First-principles data

Compound & Symmetry & Case & Theory & Remark & Result \\
\hline
SrCaAg2 & - & (110) film, about 11 Å thick, with Ba for the outermost Ca & DFT-PBEsol & - & DOS within ~0.2 eV of E$_F$ 0.830 states/eV per atom \\
Ba$_3$Mg$_2$(101) & P4/mmm & 12.6 Å thin film & DFT-HSE06 & - & DOS within ~0.2 eV of E$_F$ 0.980 states/eV per atom \\
CaZnSn & F-43m & - & vdW-DF-cx & - & DOS within ~0.2 eV of E$_F$ 0.140 states/eV per atom \\
Ni$_2$PtSi$_3$(11$\bar{2}$0) & R3m & 3.7 Å thin film & r2SCAN+rVV10 & - & DOS within ~0.2 eV of E$_F$ 0.628 states/eV per atom \\
O$_6$Ti$_2$W(10$\bar{1}$0) & P$\bar{3}$1m & 17.2 Å thin film & DFT-r2SCAN & - & DOS within ~0.2 eV of E$_F$ 0.342 states/eV per atom; degree of spin polarisation around E$_F$ 90.29 %; highest spin magnetic moment among all atomic sites 0.678 μ_B \\
Au$_3$Bi$_3$Sn(10$\bar{1}$1) & R$\bar{3}$ & 13.6 Å thin film & DFT-PBEsol & - & DOS within ~0.2 eV of E$_F$ 0.415 states/eV per atom \\
Hf$_2$PdPt$_3$ & - & slab cut parallel to the (110) plane, thickness ≈ 7 Å, Au substituted for the outermost Pd & DFT-r2SCAN & doubtful & DOS within ~0.2 eV of E$_F$ 0.455 states/eV per atom \\
Pt$_3$Si$_4$Zr$_2$(110) & Cmce & 10.1 Å thin film & r2SCAN+SOC & - & DOS within ~0.2 eV of E$_F$ 0.326 states/eV per atom \\
Co3Ni2O8 & C2/m & (100) surface, 8.9 Å film & DFT-r2SCAN & - & DOS within ~0.2 eV of E$_F$ 0.379 states/eV per atom; degree of spin polarisation around E$_F$ 52.40 %; highest spin magnetic moment among all atomic sites 1.443 μ_B \\
GeRhRuTa & - & slab cut parallel to the (100) plane, thickness ≈ 8 Å, Co substituted for the outermost Rh & DFT-HSE06 & - & DOS within ~0.2 eV of E$_F$ 0.354 states/eV per atom \\
AuCZr$_2$(100) & Cmcm & 8.1 Å thin film & DFT-r2SCAN & - & DOS within ~0.2 eV of E$_F$ 0.613 states/eV per atom \\
Sc2NiAl4Ge2 & I4/mmm & (101) surface, 7.8 Å film & DFT-PBEsol & doubtful & DOS within ~0.2 eV of E$_F$ 0.483 states/eV per atom \\
Co3Ni2Ag & P-6m2 & - & HISS & - & DOS within ~0.2 eV of E$_F$ 0.304 states/eV per atom; degree of spin polarisation around E$_F$ -33.06 %; highest spin magnetic moment among all atomic sites 2.085 μ_B \\
GaTe$_5$Y$_6$(010) & C2/m & 12.8 Å thin film & DFT-PBEsol & - & DOS within ~0.2 eV of E$_F$ 0.586 states/eV per atom \\
FeSc$_6$Se$_2$(10$\bar{1}$0) & P$\bar{6}$2m & 12.7 Å thin film & vdW-DF3-opt2 & - & DOS within ~0.2 eV of E$_F$ 1.011 states/eV per atom \\
CoMoTiV(110) & F$\bar{4}$3m & 6.3 Å thin film & DFT-r2SCAN & - & DOS within ~0.2 eV of E$_F$ 1.018 states/eV per atom \\
Fe$_6$Ge$_6$Mg(10$\bar{1}$1) & P6/mmm & 3.8 Å thin film & DFT-r2SCAN & - & DOS within ~0.2 eV of E$_F$ 0.606 states/eV per atom; degree of spin polarisation around E$_F$ -11.69 %; highest spin magnetic moment among all atomic sites 2.993 μ_B \\
Cu$_3$Si$_2$(0001) & R$\bar{3}$m & 9.8 Å thin film & r2SCAN+D4 & - & DOS within ~0.2 eV of E$_F$ 0.408 states/eV per atom \\
Ti2RhSi2 & P4/mbm & (100) surface, 12.2 Å film & DFT-HSE06 & - & DOS within ~0.2 eV of E$_F$ 0.378 states/eV per atom \\
Ba$_3$CaSr$_3$(0001) & P6$_3$/m & 3.4 Å thin film & DFT-HSE06 & - & DOS within ~0.2 eV of E$_F$ 1.832 states/eV per atom \\
CoIn8 & P-62m & (10-10) surface, 20.2 Å film & DFT-PBEsol & - & DOS within ~0.2 eV of E$_F$ 0.528 states/eV per atom \\
Al$_2$CoY & Cmcm & - & r2SCAN+rVV10+SOC & - & DOS within ~0.2 eV of E$_F$ 0.719 states/eV per atom \\
Au4Cu4In & I4/m & (100) surface, 4.0 Å film & HISS & doubtful & DOS within ~0.2 eV of E$_F$ 0.247 states/eV per atom \\
InPd$_2$Y$_2$(100) & P4/mbm & 11.5 Å thin film & DFT-HSE06 & - & DOS within ~0.2 eV of E$_F$ 0.463 states/eV per atom \\
Cu$_8$P(100) & I4/mmm & 15.1 Å thin film & DFT-HSE06 & - & DOS within ~0.2 eV of E$_F$ 0.245 states/eV per atom \\
Ta$_8$Ti(100) & I4/mmm & 19.6 Å thin film & DFT-PBEsol & - & DOS within ~0.2 eV of E$_F$ 1.224 states/eV per atom \\
Co$_2$NiPt(100) & I4/mmm & 3.6 Å thin film & DFT-r2SCAN & doubtful & DOS within ~0.2 eV of E$_F$ 0.882 states/eV per atom \\
AuCoIn(11$\bar{2}$0) & P3m1 & 8.9 Å thin film & DFT-HSE06 & - & DOS within ~0.2 eV of E$_F$ 0.289 states/eV per atom; degree of spin polarisation around E$_F$ -0.91 %; highest spin magnetic moment among all atomic sites 2.010 μ_B \\
Ca$_3$Mg$_4$(0001) & P6$_3$/m & 8.2 Å thin film & r2SCAN+D3(BJ) & - & DOS within ~0.2 eV of E$_F$ 0.806 states/eV per atom \\
Sc2PdZn6 & C2/m & - & DFT-PBEsol & - & DOS within ~0.2 eV of E$_F$ 0.523 states/eV per atom \\
AgFe$_2$Pd$_6$ & - & slab cut parallel to the (001) plane, approximately 8 Å thick, indexed in the unit cell of the ordered structure & DFT-PBEsol & - & DOS within ~0.2 eV of E$_F$ 0.737 states/eV per atom; degree of spin polarisation around E$_F$ -58.95 %; highest spin magnetic moment among all atomic sites 3.393 μ_B \\
B$_3$Ir(11$\bar{2}$0) & P$\bar{6}$m2 & 7.3 Å thin film & DFT-HSE06 & - & DOS within ~0.2 eV of E$_F$ 0.245 states/eV per atom \\